First-principles data

WC predicts that a neutral Sr vacancy defect in tetragonal strontium titanate (40 atoms per supercell, pure elements as reference) (remark: doubtful: it includes the strain energy of another functional's geometry) has a defect formation energy of 8.9 eV.